Calculated properties

[r2SCAN] Ca4MgAl2Si3O14 in P1: band gap pressure coefficient = 24.5 meV/GPa, calculated volume deformation potential of the band gap a_V = -2.44 eV, calculated dE_g^dir/d ln V = -2.73 eV, incompressibility K = 99.5 GPa
[r2SCAN] cubic Sn2Sc6ON in Fm-3m, no. 225: R(450 nm) = 33 %, R(550 nm) = 32 %, R(633 nm) = 37 %, R(650 nm) = 46 %
[r2SCAN+rVV10] trigonal ThTlCsCl6 in P-31c, no. 163: V_zz(Cs) = 3.64 ×10²¹ V/m², Cs quadrupolar asymmetry parameter η_Q = 0.00, Cs quadrupolar coupling magnitude = 0.302 MHz, highest pure quadrupole resonance frequency of cesium = 0.065 MHz, V_zz(Tl) = 10.0 ×10²¹ V/m², Tl quadrupolar asymmetry parameter η_Q = 0.00
[r2SCAN] tetragonal Pd9CrV2 in P4/mmm, no. 123: formation energy per atom = -0.25 eV atom⁻¹
[r2SCAN + spin-orbit coupling] KTlCdBr6 in P312: energy separation of the spin-split valence bands = 0.00 meV, spin splitting of the conduction band = 0.00 meV
[r2SCAN] orthorhombic barium orthoborate in Pnnm, no. 58: shortest B–O bond length = 1.38 Å, shortest Ba–O bond length = 2.62 Å
[r2SCAN] CsAcZnO3 in P21/m: average Bader volume per Cs atom = 35.6 Å3, average Bader volume per Zn atom = 11.5 Å3, average Bader volume per Ac atom = 23.7 Å3, average Bader volume per O atom = 17.8 Å3
[r2SCAN] tetragonal AlPdY6 in I4/mmm, no. 139: density of states at the Fermi level = 0.73 per eV per atom